First-principles data

According to r2SCAN+rVV10 with HSE06 band edges, Pm3̄m BaZrO₃(110) grown on Pnma LaInO₃(001) has a VBO (film relative to the substrate) of -0.44 eV and a CBO (film relative to the substrate) of -0.11 eV. According to r2SCAN+rVV10, I4/mmm MoSi₂(001) on top of Pmc2₁ InGaN₂(010) [wurtzite (10-10)] has a d_min (film–substrate) of 1.73 Å and an interface dipole of 0.70 eV.